First-principles data

Compound & System & Method & Remark & Core-level Al 2p binding energy (from the Fermi level, calibrated to one measured line) [eV] \\
\hline
amorphous Al$_{2}$O$_{3}$ sandwiched between two Mo(110) electrodes & Al atom (bonded to 4 O at 1.70 to 1.82 Å; 5.2 Å into the amorphous Al2O3 from the electrode's outer plane) in a stack & r²SCAN ΔSCF & atoms' shifts narrowly missed their lab check; one small model of the interface; the stack has a lower, rebuilt form; the oxide's binding energies are probably too high & 75.05 \\
W(110)/a-Al$_{2}$O$_{3}$/W(110) stack with 6.2 extra O atoms per nm² & Al atom (bonded to 5 O at 1.81 to 1.95 Å; bonded to the added O; 3.0 Å into the amorphous Al2O3 from the electrode's outer plane) at interstitial O (1.3 Å outside the electrode's outer plane) in a stack & PBEsol ΔSCF on r²SCAN geometries & atoms' shifts narrowly missed their lab check; one small model of the interface; the stack has a lower, rebuilt form; the oxide's binding energies are probably too high & 75.42 \\
amorphous Al$_{2}$O$_{3}$ sandwiched between TaN(001) electrodes & mean line of the regular Al atoms 3 to 5.5 Å from the metal in the amorphous Al2O3 in a stack & PBEsol ΔSCF on r²SCAN geometries & one small model of the interface; the stack has a lower, rebuilt form; the oxide's binding energies are probably too high & 75.96 \\